PET-OMAD-S (machine-learned potential) gives TaNbW6 (space group Cmmm) an energy of formation of -0.05 eV per atom.
MACE-MPA-0 (machine-learned potential) gives Bi2CdMgNaCs (space group Pmm2, no. 25) an energy of formation of -0.36 eV per atom.
PBEsol gives AlCoFe (space group I4mm, no. 107) an energy of formation of -0.29 eV per atom.
PBEsol predicts that OsV5Si2 (space group P-4m2, no. 115) has an energy of formation of -0.62 eV per atom.
AM05 predicts that Nb2CrCN2 (space group P-3m1, no. 164) (remark: doubtful: it includes the strain energy of another functional's geometry) has an energy of formation of -0.86 eV per atom.
rev-vdW-DF2 predicts that BiSF (space group P3m1, no. 156) has an energy of formation of -1.34 eV per atom.
RPA@r2SCAN predicts that NiMoTi2 (space group Fm-3m, no. 225) has an energy of formation of -0.24 eV per atom.
PBEsol gives SrSbO3 (space group C2/m, no. 12) an energy of formation of -2.15 eV per atom.
OFR2 gives SrBaO2 (space group P4/mmm, no. 123) an energy of formation of -2.69 eV per atom.
HSE06 gives Lu3As2Se (space group P-3m1, no. 164) (remark: doubtful: it includes the strain energy of another functional's geometry) an energy of formation of -1.78 eV per atom.
WC predicts that TiTcNiAl (space group F-43m) has an energy of formation of -0.54 eV per atom.
PET-MAD-S 1.6 (machine-learned potential) gives ZrI2 (space group R3m) (remark: doubtful: it includes the strain energy of another functional's geometry) an energy of formation of -1.15 eV per atom. Measurements on ZrI2 (phase not stated) find a formation enthalpy of -259 kJ/mol (298 K).
N12 predicts that PdLa2 (space group R-3m, no. 166) has an energy of formation of -0.36 eV per atom.
LAK gives GaAl5Pd3Ru3 (space group Cmm2, no. 35) (remark: doubtful: it includes the strain energy of another functional's geometry) an energy of formation of -0.79 eV per atom.
PET-OMAD-S+D3(BJ) (machine-learned potential) gives Sn3HfS6Se2 (space group P3m1, no. 156) an energy of formation of -0.81 eV per atom.
LDA gives Cd8Se5STe2 (space group F222) (remark: doubtful: it includes the strain energy of another functional's geometry) an energy of formation of -0.37 eV per atom.
SCAN predicts that C12H12Cl12 (space group P-1, no. 2) (remark: doubtful: it includes the strain energy of another functional's geometry) has an energy of formation of -0.22 eV per atom.
TM predicts that Mg4Mn4WCr3Mo4 (space group P-43m, no. 215) (remark: doubtful: it includes the strain energy of another functional's geometry) has an energy of formation of 0.34 eV per atom.
rev-vdW-DF2 predicts that MoTiW2Te8 (space group Pmm2, no. 25) has an energy of formation of -0.21 eV per atom.
WC gives TaNb3C3 (space group R3m, no. 160) (remark: doubtful: it includes the strain energy of another functional's geometry) an energy of formation of -0.65 eV per atom.
rVV10 predicts that Al3CoY3Si2 (space group P-62m, no. 189) has an energy of formation of -0.67 eV per atom.
mBEEF predicts that WZr2Te6 (space group C2/m, no. 12) (remark: doubtful: it includes the strain energy of another functional's geometry) has an energy of formation of -0.52 eV per atom.
mBEEF gives VMnInCl6 (space group P312, no. 149) an energy of formation of -1.44 eV per atom.
HSE06 gives Pb2Sr3Ba3SbGe3 (space group C2, no. 5) an energy of formation of -0.67 eV per atom.
SevenNet-l3i5 (machine-learned potential) predicts that SnCaCs2O4 (space group P1, no. 1) has an energy of formation of -1.78 eV per atom.
PET-OMat-S (machine-learned potential) gives AlY3Mg2 (space group P-3m1, no. 164) an energy of formation of -0.23 eV per atom.
r2SCAN predicts that Au5Ag3Ti4 (space group I4mm, no. 107) (I4mm configuration, 40% heteroatomic pairs) has an energy of formation of -0.22 eV per atom.
PBE gives Sn6Fe2Mn4Er (space group Cmm2, no. 35) an energy of formation of -0.11 eV per atom.
r2SCAN predicts that Mg6Te5Se (space group C2/m) has an energy of formation of -1.05 eV per atom.
PET-MAD-S 1.6 (machine-learned potential) gives SrMgZnSb2 (space group Cmc21) an energy of formation of -0.73 eV per atom.
LDA gives Zn2SiSe4 (space group Fd-3m, no. 227) an energy of formation of -0.34 eV per atom.
RPA@r2SCAN gives BiAlKH (space group P3m1, no. 156) an energy of formation of -0.37 eV per atom.